In substituting for Al (site 1 of 3) in Ca2MgAu3Al4 (C222) (1 in 12) was studied in HSE, where its density of states within about 0.4 eV of the Fermi level equals 0.420 states/eV per atom.